First-principles data

1. SnGaP₂ [R-3m, rhombohedral], under 7.5 GPa: r2SCAN meta-GGA density of states within about 0.2 eV of the Fermi level 0.214 states/eV per atom, mean Fermi velocity 11.45 10⁵ m/s
2. FeAgOSe [R3m, rhombohedral]: SCAN density of states within about 0.2 eV of the Fermi level 0.669 states/eV per atom, mean Fermi velocity 2.253 10⁵ m/s, spin polarisation near the Fermi level -56.90 %, largest spin moment on one atom 3.693 μB